Simulation summary

Crystal  Case  Functional  Remark  Segregation energy at the most favorable segregation site, referenced to the lowest-energy bulk Ru site (negative means segregation is favorable) [eV]
Ta at the Σ7 (0001) twist grain boundary in hcp Ru  0.75 solute atoms per nm²  r²SCAN  this method missed its lab check  -0.34